gamma-gallium selenide, Se_Ga^0 center (site 2 of 2), (0001)-oriented, in-plane biaxial strain of -1%, supercell size 28 atoms; r2SCAN+D3(BJ) (remark: doubtful: the moment doesn't fit the electron count, so bands are partly filled on this k-mesh); total magnetic moment per cell: 1.366 μ_B; largest local magnetic moment (spin contribution): 0.235 μ_B
BiSb3Se3Te3 (Cm, no. 8), P_Se center (next to 3 Bi and 3 Sb), substitution level 1/9; r2SCAN+rVV10 (remark: doubtful); total magnetic moment per cell: 0.254 μ_B; largest local magnetic moment (spin contribution): 0.013 μ_B